* Bi5Fe2O12 in C2/m: r²SCAN+rVV10 heat of formation -1.33 eV per atom
* La2CrO6 in C2/c, monoclinic: DFT-HSE06 heat of formation -2.75 eV per atom